crystal & space group & case & functional & remark & ionization potential [eV] \\
\hline
Si & - & (110) surface, 7.7 Å film, hydrogen-capped & HSE06 hybrid DFT & - & 5.17 \\
Sn$_{2}$Ge$_{2}$H & - & 2D sheet & DFT (PBE) & - & 4.53 \\
CsBiF$_{6}$ & R-3 & (11-20) surface, 8.2 Å film & PBE+D3(BJ) & - & 9.63 \\
matlockite (PbFCl) & P4/nmm & (100) surface, 8.1 Å film & DFT (PBEsol) & - & 6.72 \\
InGaSe$_{2}$ & R3m & 2D sheet, 2 layers & PBE+D3(BJ) & doubtful & 5.37 \\
NaScZn$_{4}$N$_{4}$ & P2/m & (100) surface, 17.3 Å film & PBE0 & - & 4.44 \\
Ga$_{2}$TeSe & R3m & 2D sheet, 2 layers & r²SCAN+D3(BJ) & doubtful & 5.04 \\
ScInO3 & R-3 & (0001) surface, 4.8 Å film & DFT (PBEsol) & - & 5.45 \\